Formula & Case & Functional & Remark & Result \\
\hline
bare TiN(100) surface & H2 adsorbed on a full inhibitor layer of octylphosphonic acid (bound by OctPO3H2 → PC8H18O3* + ½ H2; 5.0 per nm²), in-plane cell area 1.78 nm² & r²SCAN+rVV10 & - & closest approach of the molecule's H to any surface Ti atom 2.19 Å; sum of the Bader net atomic charges over the adsorbed molecule 0.00 e \\
amorphous MoO3 with an OH density of 4.1 nm⁻², as a model of native Mo oxide & reaction O-H* + Mo(C6H6)2 → O-Mo(C6H6)(C6H6·H)*, 1.46 nm² supercell, gas pressure 10 Pa & transition-state theory on HSE06-D3(BJ)//r²SCAN+rVV10 & r2SCAN+rVV10 missed its lab check on sticking probabilities; a higher saddle may lie on the way; a lower path may exist; a structure isn't fully relaxed; an unconfirmed saddle; an upper limit; one patch of a glass that a learned potential made; the product can fall back, so it assumes a further step that takes 1 s; with estimated vibrations & log10 of the net rate per site in s⁻¹ at 150 °C, ignoring competing reactions -0.9; log10 of the net rate per site in s⁻¹ at 250 °C, ignoring competing reactions 0.5; log10 of the net rate per site in s⁻¹ at 350 °C, ignoring competing reactions 0.6; log10 of the net rate per site in s⁻¹ at 450 °C, ignoring competing reactions 0.6 \\
Mo(110)-(2×1)-O (0.5 ML, threefold hollow sites) & reaction MoO2Cl2 → MoO2Cl* + Cl*, 1.12 nm² supercell, gas pressure 10 Pa & transition-state theory on rev-vdW-DF2//r²SCAN+rVV10 & this method missed its lab check on sticking probabilities; a bond of the adsorbed molecule is much longer than in the gas; a lower path may exist; its electronic state is in doubt; other bonds change too; the path was followed in a higher electronic state; the product can fall back, so it assumes a further step that takes 1 s & log10 of the net rate per site in s⁻¹ at 150 °C, ignoring competing reactions 0.3; log10 of the net rate per site in s⁻¹ at 250 °C, ignoring competing reactions 0.3; log10 of the net rate per site in s⁻¹ at 350 °C, ignoring competing reactions 0.3; log10 of the net rate per site in s⁻¹ at 450 °C, ignoring competing reactions 0.1 \\
bare W(110) & reaction W(CO)6 → W(CO)5* + CO* at a full inhibitor layer of butanethiol (bound by BuSH → C4H9S* + ½ H2; 6.1 per nm²), 1.48 nm² cell & optB88-vdW//r²SCAN+rVV10 & not checked against measurements; other bonds change too; the inhibitors move aside, over an unknown barrier; the top may be a constrained point on the way into the layer & apparent barrier (transition state vs. separated reactants) 5.42 eV; change in transition-state energy on inhibition, inhibited minus uninhibited, most favourable site on each surface 9.66 eV \\
a-HfO2 slab with 6.7 surface OH per nm² & reaction O-[C4H12NSi]* + MoO2Cl2 → O-MoOCl2(O[C4H12NSi])* at a full inhibitor layer of bis(dimethylamino)dimethylsilane (bound by SiMe2(NMe2)2 + H* → SiC4H12N* + C2H7N; 1.7 per nm²), in-plane cell area 1.19 nm² & HSE06-D3(BJ)//r²SCAN+rVV10 & not checked against measurements; one patch of a glass that a learned potential made & adsorbed-product state energy with respect to the isolated reactants -1.20 eV \\
bare NiAl(110) & reaction [C4H9S]* + MoO2Cl2 → Cl* + [C4H9S]MoO2Cl at a full inhibitor layer of butanethiol (bound by BuSH → C4H9S* + ½ H2; 6.5 per nm²), 0.92 nm² cell, gas at 10 Pa & transition-state theory on rev-vdW-DF2//r²SCAN+rVV10 & not checked against measurements; a lower path may exist; an inhibitor lifts off the surface, over an unknown barrier; from a constrained structure, not a true saddle; includes a rearrangement of the surface; the top may be a constrained point on the way into the layer; with estimated vibrations & log10 of the net rate per site in s⁻¹ at 250 °C, ignoring competing reactions -12.1; log10 of the net rate per site in s⁻¹ at 400 °C, ignoring competing reactions -9.7; log10 of the net rate per site in s⁻¹ at 550 °C, ignoring competing reactions -8.1 \\
bare amorphous Al2O3 & reaction Ru(dmbd)(CO)3 → Ru(dmbd)(CO)2* + CO (Ru(dmbd)(CO)3 = tricarbonyl(2,3-dimethylbutadiene)ruthenium), 1.11 nm² cell & rev-vdW-DF2//r²SCAN+rVV10 & this method missed its lab check on desorption; one patch of a glass that a learned potential made & product desorption energy 0.32 eV \\
amorphous SiO2 with 4.1 OH per nm² & reaction O-H* + Mo(NMe2)4 → O-Mo(NMe2)3* + HNMe2 (Mo(NMe2)4 = tetrakis(dimethylamido)molybdenum) at a full inhibitor layer of bis(dimethylamino)dimethylsilane (bound by SiMe2(NMe2)2 + H* → SiC4H12N* + C2H7N; 2.1 per nm²), less one molecule per cell,, 1.45 nm² cell, gas at 10 Pa & transition-state theory on r²SCAN+rVV10 & not checked against measurements; one patch of a glass that a learned potential made; the reference layer relaxed to a lower form; the slab has a lower form; with estimated vibrations & log10 of the net rate per site in s⁻¹ at 150 °C, ignoring competing reactions -0.7; log10 of the net rate per site in s⁻¹ at 250 °C, ignoring competing reactions -1.2; log10 of the net rate per site in s⁻¹ at 350 °C, ignoring competing reactions -1.6 \\